Calculated properties

Task: estimate the TASK on r2SCAN geometries result for InGaZnO<sub>4</sub> in the R3m structure with 11.1% V occupancy of the In positions (dopant density 1.4×10²¹ cm⁻³) (periodically doped crystal, Ga and Zn segregated by layer, neutral dopants in a C<sub>s</sub> configuration, cell held at the pristine r2SCAN size and shape, no spin-orbit interaction) (remark: not checked against measurements; another form is close in energy, and other methods may prefer it; the relaxation didn't fully converge).
Answer: cell volume times rms matrix element of the dopant potential between conduction states separated by 0.73 Å⁻¹ and lying 1.51 eV from the band edge 46 eV Å³

Q: What does TASK on r2SCAN geometries give for tantalum-doped rutile GeO<sub>2</sub> (P42/mnm), 2.08% Ge-site substitution, 7.5×10²⁰ cm⁻³ (periodic dopants in charge state q = 0, undoped lattice parameters from r2SCAN, w/o SOC) (remark: not checked against measurements)?
A: The cell volume times rms matrix element of the dopant potential between conduction states separated by 0.62 Å⁻¹ and lying 1.07 eV from the band edge is 22 eV Å³.